First-principles data

The reaction O-[C3H9Si]* + Ru(EtCp)2 → O-Ru(EtCp)* + [C3H9Si]EtCp (Ru(EtCp)2 = bis(ethylcyclopentadienyl)ruthenium) at a full inhibitor layer of hexamethyldisilazane (bound by SiMe3(NHSiMe3) + H* → SiC3H9* + SiC3H11N; 0.7 per nm²) on methylated amorphous SiO2 with 2.8 × 10¹⁴ Si-CH3/cm² and 1.4 × 10¹⁴ OH/cm² (SiOCH model) (lateral cell area: 1.45 nm²) was studied in optB88-vdW//r2SCAN+rVV10 (remark: not checked against measurements; from a constrained structure, not a true saddle; one patch of a glass that a learned potential made; the slab may have a lower form), where its transition-state energy (relative to the separated reactants) equals 3.31 eV and its activation barrier (from the adsorbed state) equals 4.28 eV.
The reaction [C8H17S]* + Ru(EtCp)2 → EtCp* + [C8H17S]Ru(EtCp) (Ru(EtCp)2 = bis(ethylcyclopentadienyl)ruthenium) at a full inhibitor layer of 1-octanethiol (bound by OctSH → C8H17S* + ½ H2; 6.1 per nm²) on bare Cu(111) (1.48 nm² cell) was studied in rev-vdW-DF2//r2SCAN+rVV10 (remark: not checked against measurements; an inhibitor lifts off the surface, over an unknown barrier; from a constrained structure, not a true saddle), where its transition-state energy (relative to the separated reactants) equals 8.50 eV and its activation barrier (from the adsorbed state) equals 8.93 eV.
Within optB88-vdW//r2SCAN+rVV10, the reaction C5H13O2Si* + H2 → C5H14O2Si + H* at a full inhibitor layer of trimethoxy(propyl)silane (bound by Si(nPr)(OMe)3 → SiC5H13O2* + CH2O* + ½ H2; 2.0 per nm²) on pristine W(110) (lateral cell area: 1.48 nm²) (remark: r2SCAN+rVV10 missed its lab check on layers' densities and losses; a higher saddle may lie on the way; the reference surface relaxed to a lower form) is found to have a transition-state energy (relative to the separated reactants) of 0.05 eV and a largest barrier from a minimum on the path itself of 0.95 eV.
Within rev-vdW-DF2//r2SCAN+rVV10, the reaction [C4H9S]* + Hf(OiPr)4 → OiPr* + [C4H9S]Hf(OiPr)3 (Hf(OiPr)4 = tetraisopropoxohafnium) at a full inhibitor layer of butanethiol (bound by BuSH → C4H9S* + ½ H2; 5.7 per nm²) on bare Ru(0001) (1.57 nm² cell) (remark: not checked against measurements; a structure isn't fully relaxed; a surface atom is drawn up, over an unknown barrier; an inhibitor lifts off the surface, over an unknown barrier; from a constrained structure, not a true saddle) is found to have a transition-state energy (relative to the separated reactants) of 6.54 eV and an activation barrier (from the adsorbed state) of 7.26 eV.